First-principles data

At the PBEsol on HSE06 geometries level, a substitutional Cl atom in Si (elemental silicon) (charge 0, spin 1/2, about C1 symmetry, nucleus: Si with 4 Si at 2.35 to 2.36 Å, 6.82 Å from the atom with the most spin) (remark: may be spin-contaminated; rough, as it's sensitive to the k-mesh; the isotropic part lacks core polarization) shows a Fermi-contact hyperfine coupling a for silicon-29 of -10.1 MHz and a silicon-29 dipolar hyperfine coupling constant (A∥ − A_iso)/2 of -0.69 MHz.
At the PBEsol on HSE06 geometries level, a Ti–H defect pair (Ti_Si–Hᵢ) in 4H-carborundum (4H polytype, charge 0, spin 1/2, on the quasi-cubic site of Si, about Cs symmetry, nucleus: Si with 4 C at 1.83 to 1.90 Å, 3.16 Å from the atom with the most spin, mean of 2 alike) (remark: this charge is never the stable one; the isotropic part lacks core polarization) shows a Fermi-contact hyperfine coupling a for silicon-29 of -13.9 MHz and a silicon-29 dipolar hyperfine coupling constant (A∥ − A_iso)/2 of -0.80 MHz.
At the DD-PBE0 on HSE06 geometries level, an interstitial Ag atom in β-trisilicon tetranitride (P6₃/m, No. 176) (charge 0, spin 1/2, about C3h symmetry, nucleus: Si with 4 N at 1.73 to 1.74 Å, 6.05 Å from the atom with the most spin, mean of 6 alike) (remark: the isotropic part lacks core polarization) shows a Fermi-contact hyperfine coupling a for silicon-29 of -2.08 MHz and a silicon-29 dipolar hyperfine coupling constant (A∥ − A_iso)/2 of -0.05 MHz.